We ran mTASK on ZnInAlTe₄ (#82) (remark: doubtful) and found that its electron effective mass is 0.35 m_e.

When Sr5TeS3Se (Cm) is calculated with DFT (r2SCAN) (remark: doubtful), the electron effective mass is 0.40 m_e.